Calculated properties

r²SCAN+U run on CuZnW2O8 (P1, triclinic) finished: mean atomic spin moment of copper including its induced spin density = 1 μB
r²SCAN+rVV10 run on Ag3ReCl7 (Cm, monoclinic) finished: mean atomic spin moment of rhenium including its induced spin density = 3 μB